DFT results

fluorinated silicate glass (SiOF) containing 7 at.% F (Si36F8O68 cell), one NH3 molecule
functional: r2SCAN+rVV10
remark: not checked against measurements; the glass is a bond-switching model
solution energy E_sol at the lowest-energy site (gas-phase reference, negative = bound, median over 5 simulation cells): -0.61 eV
solution energy E_sol including ZPE at the lowest-energy site (vs. the free gas, negative = bound, median of 5 cells): -0.44 eV

amorphous SiBCN with 8% H (modelled as Si28B24N54C8H10), one triplet O2 molecule
functional: r2SCAN+rVV10
remark: not checked against measurements; the glass is a bond-switching model; the search can miss sites where the gas takes an electron or reacts; in some cells counted from a lower form of the glass, or another electronic state may be lower, or a lower site may be missing
solution energy E_sol at the lowest-energy site (gas-phase reference, negative = bound, median over 5 simulation cells): -0.36 eV
solution energy E_sol including ZPE at the lowest-energy site (vs. the free gas, negative = bound, median of 5 cells): -0.34 eV